DFT results

compound, symmetry, case, theory, remark, log₁₀ of the permeability Φ (atoms m⁻¹ s⁻¹) at 100 °C, log₁₀ of the permeability Φ (atoms m⁻¹ s⁻¹) at 400 °C, log₁₀ of the permeability Φ (atoms m⁻¹ s⁻¹) at 800 °C
molybdenum mononitride (MoN), "Pnma, No. 62", "carbon diffusing interstitially, at rest C takes a site of N and pushes that atom out, in the fastest direction, along [001], under 1 bar each of CH4 and H2, as if the solution stayed dilute and no compound formed", PBEsol + harmonic transition-state theory on rescaled r2SCAN geometries and vibrations, "not checked against measurements; the defect's cell may have distorted, which slightly raises its energy; a lower path may have been missed; reaching this path from the most stable site may cost more", -77.6, -30.5, -8.5